amorphous InGaZnO₄ (a-InGaZnO₄), O atom (bonded to 1 In, 1 Ga and 2 Zn at 1.83 to 2.23 Å), defect-free quenched configuration #8
functional: r2SCAN
remark: such values missed their lab check; a learned potential made the glass
¹⁷O C_Q: 3.13 MHz
electric field gradient asymmetry parameter: 0.65